Calculated properties

reaction Rh(acac)(cod)* → Rh(CH3C(O)CHC(CH2)O)(cod)* + H* on Rh(211) precovered with 7.9 NH per nm², 1.78 nm² cell, acac: acetylacetonate, cod: 1,5-cyclooctadiene
functional: optB88-vdW//rev-vdW-DF2
remark: the same calculation in rev-vdW-DF2 missed its lab check on clean surfaces' barriers; the clean surface was searched harder than the layer; it binds differently on the clean surface
coverage-induced shift of the transition-state energy from its clean-surface value, both relative to the gas phase: 2.52 eV

reaction Ti(N(CH3)2)3(Cp)* + H* → Ti(N(CH3)2)3* + CpH* on Si-terminated C54-TiSi2(111) precovered with 13.2 H per nm², periodic surface cell of 1.82 square nanometres
functional: optB88-vdW//rev-vdW-DF2
remark: the same calculation in rev-vdW-DF2 missed its lab check on clean surfaces' barriers; the layer has a lower arrangement that the search missed; the surface itself rearranges; the layer rearranges into a lower form than its reference; the search may have missed a lower arrangement of the layer; may include a further rebuilding of the surface; the clean surface's value is doubtful; the barrier may be too low, as DFT didn't follow the whole path; only an estimate, as no saddle converged; it binds differently on the clean surface; the clean surface's cell may differ in width
coverage-induced shift of the transition-state energy from its clean-surface value, both relative to the gas phase: -0.13 eV

dissociation of adsorbed HCOOH into COOH* and H* on Ir(111) bearing 1.9 hexafluoroacetylacetonate per nm², 1.61 nm² cell, hfac: hexafluoroacetylacetonate
functional: optB88-vdW//rev-vdW-DF2
remark: the same calculation in rev-vdW-DF2 missed its lab check on clean surfaces' barriers; the clean surface's cell may differ in width
coverage-induced shift of the transition-state energy from its clean-surface value, both relative to the gas phase: -0.02 eV

adsorbed SiH<sub>4</sub> reacting with adsorbed Cl to give adsorbed SiH<sub>3</sub> plus adsorbed HCl on the Si-terminated (110) surface of Mo<sub>3</sub>Si precovered with 8.9 Cl per nm², periodic surface cell of 1.35 square nanometres
functional: rev-vdW-DF2
remark: this method missed its lab check on clean surfaces' barriers; the layer rearranges into a higher form than its reference, and a lower one may exist; it binds differently on the clean surface
coverage-induced shift of the transition-state energy from its clean-surface value, both relative to the gas phase: 3.08 eV

HCOOH* → CHOH* + O* step on an Ru(10-15) slab with 1.2 chd per nm² already adsorbed, 1.69 nm² cell, chd: 1,3-cyclohexadiene
functional: r2SCAN+rVV10//rev-vdW-DF2
remark: the same calculation in rev-vdW-DF2 missed its lab check on clean surfaces' barriers; the clean surface was searched harder than the layer; the clean surface's cell may differ in width
coverage-induced shift of the transition-state energy from its clean-surface value, both relative to the gas phase: 0.10 eV

reaction AlH(CH3)2* → AlH(CH3)* + CH3* on Al/Ni-terminated NiAl(110) precovered with 3.0 (EtCp) per nm², periodic surface cell of 1.64 square nanometres
functional: rev-vdW-DF2
remark: this method missed its lab check on clean surfaces' barriers; the saddle has no imaginary mode on a rigid slab; the clean surface's cell may differ in width
coverage-induced shift of the transition-state energy from its clean-surface value, both relative to the gas phase: 0.66 eV

H<sub>2</sub>O* scission to OH* + H* on Si-terminated PtSi (011) (axis convention b < a < c) precovered by 7.6 O nm⁻², periodic surface cell of 1.58 square nanometres
functional: r2SCAN+rVV10//rev-vdW-DF2
remark: the same calculation in rev-vdW-DF2 missed its lab check on clean surfaces' barriers; the layer has a lower arrangement that the search missed; the surface itself rearranges; counts from the reactant's rearranged layer; may include a further rebuilding of the surface
coverage-induced shift of the transition-state energy from its clean-surface value, both relative to the gas phase: 0.04 eV

N<sub>2</sub>O* → NO* + N* on Mo(110) already carrying 1.7 × 10¹⁴ C<sub>6</sub>H<sub>6</sub>/cm², periodic surface cell of 1.75 square nanometres
functional: rev-vdW-DF2
remark: this method missed its lab check on clean surfaces' barriers; the barrier may be too high, as the path starts above the reactants' lowest state; the layer rearranges into a higher form than its reference, and a lower one may exist; a lower path, on which other bonds change too, may exist; the clean surface's cell may differ in width; the clean surface's value is doubtful
coverage-induced shift of the transition-state energy from its clean-surface value, both relative to the gas phase: 0.18 eV

reaction Co(Me-amd)2* → Co(CH3NC(CH2)NCH3)(Me-amd)* + H* on Si-terminated CoSi2(111) precovered with 6.1 I per nm², 1.49 nm² cell, Me-amd: N,N'-dimethylacetamidinate
functional: rev-vdW-DF2
remark: this method missed its lab check on clean surfaces' barriers; the surface itself rearranges; the search may have missed a lower arrangement of the layer; it binds differently on the clean surface
coverage-induced shift of the transition-state energy from its clean-surface value, both relative to the gas phase: 4.31 eV

decomposition of surface-bound NiCl<sub>2</sub> to surface-bound NiCl and Cl on Si-terminated NiSi<sub>2</sub>(111) bearing an Cl precoverage of 8.7 per nm², periodic surface cell of 1.15 square nanometres
functional: r2SCAN+rVV10//rev-vdW-DF2
remark: the same calculation in rev-vdW-DF2 missed its lab check on clean surfaces' barriers; the saddle has no imaginary mode on a rigid slab; the surface itself rearranges
coverage-induced shift of the transition-state energy from its clean-surface value, both relative to the gas phase: 3.07 eV

reaction H<sub>2</sub>* → 2 H* on Cl-precovered (9.6 nm⁻²), Si-terminated tetragonal WSi<sub>2</sub>(112), periodic surface cell of 1.24 square nanometres
functional: r2SCAN+rVV10//rev-vdW-DF2
remark: the same calculation in rev-vdW-DF2 missed its lab check on clean surfaces' barriers; the barrier may be far too high, as the path may not begin at the reactant's lowest pose; the saddle has no imaginary mode on a rigid slab; the surface itself rearranges; counts from the reactant's rearranged layer; the search may have missed a lower arrangement of the layer; may include a further rebuilding of the surface; DFT didn't follow the whole path; it binds differently on the clean surface
coverage-induced shift of the transition-state energy from its clean-surface value, both relative to the gas phase: 0.00 eV

the reaction SiHCl3* → SiCl3* + H* on Ni/Si-terminated NiSi(111) precovered with 1.9 acac per nm², 1.54 nm² cell, acac: acetylacetonate
functional: r2SCAN+rVV10//rev-vdW-DF2
remark: the same calculation in rev-vdW-DF2 missed its lab check on clean surfaces' barriers; the clean surface's cell may differ in width
coverage-induced shift of the transition-state energy from its clean-surface value, both relative to the gas phase: 0.03 eV

the reaction HCl* → Cl* + H* on Al/Co-terminated CoAl(110) precovered with 7.7 Cl per nm², 0.91 nm² cell
functional: rev-vdW-DF2
remark: this method missed its lab check on clean surfaces' barriers; the saddle is mainly another motion than the bond's breaking; the clean surface's value is doubtful
coverage-induced shift of the transition-state energy from its clean-surface value, both relative to the gas phase: 0.34 eV

the reaction AlI3* → AlI2* + I* on Al-terminated γ-TiAl(110) precovered with 3.7 CH3CH(CH3)O per nm², 1.37 nm² cell
functional: r2SCAN+rVV10//rev-vdW-DF2
remark: the same calculation in rev-vdW-DF2 missed its lab check on clean surfaces' barriers; the saddle has no imaginary mode on a rigid slab; the layer rearranges into a higher form than its reference, and a lower one may exist; the search may have missed a lower arrangement of the layer; the barrier may be too low, as DFT didn't follow the whole path; an earlier saddle may be higher; the slab's lower magnetic state isn't used; the clean surface's value is doubtful
coverage-induced shift of the transition-state energy from its clean-surface value, both relative to the gas phase: 1.68 eV

reaction Co(acac)2* → Co(CH3C(O)CHC(CH2)O)(acac)* + H* on Co/Si-terminated CoSi(100) precovered with 1.9 acac per nm², 1.56 nm² cell, acac: acetylacetonate
functional: optB88-vdW//rev-vdW-DF2
remark: the same calculation in rev-vdW-DF2 missed its lab check on clean surfaces' barriers; it binds differently on the clean surface
coverage-induced shift of the transition-state energy from its clean-surface value, both relative to the gas phase: 2.17 eV

reaction MoCl<sub>5</sub>* → MoCl<sub>4</sub>* + Cl* on Si-terminated tetragonal MoSi<sub>2</sub>(112) precovered with 6.5 CH<sub>3</sub> per nm², periodic surface cell of 1.24 square nanometres
functional: RPBE//rev-vdW-DF2
remark: the layer has a lower arrangement that the search missed; the surface itself rearranges; may include a further rebuilding of the surface; it binds differently on the clean surface
coverage-induced shift of the transition-state energy from its clean-surface value, both relative to the gas phase: 2.62 eV